DFT results

Co3CuAl2 [P3m1] / PBEsol (remark: without LO-TO splitting) / maximum zone-center phonon frequency (no LO-TO splitting): 340 cm⁻¹
MgCdTeSe [Cc] / PBEsol / average electron effective mass: 0.13 m₀
Ti2Rh [I4/mmm], (110) surface, 4.3 Å film / r2SCAN / work function Φ: 4.16 eV
delafossite CuAlO2 [R-3m], P substituting for Cu, 1 in 13 / HSE06 / unit-cell edge length a: 2.848 Å / lattice constant c: 17.02 Å / avg. dopant–NN distance (2 neighbors): 1.931 Å / relative change in volume per atom: 0.089 %
NaHgPO4 [Cmcm], F substituting for O (site 2 of 2), 1 in 16 / HSE06 / computed energy separation between the highest filled and lowest empty states: 0.000 eV
Al4PAs3 [Pmn2_1], V_As^× defect (site 3 of 3), 32-atom cell / r2SCAN (remark: doubtful) / computed largest Eg near the Fermi energy: 0.585 eV
FeCo2 [C2/m], (001) facet, 4.0 Å film / SOGGA / work function Φ: 4.84 eV
LaFeSi3 [I4mm] / PBEsol / cell volume per atom: 16.6 Å³ per atom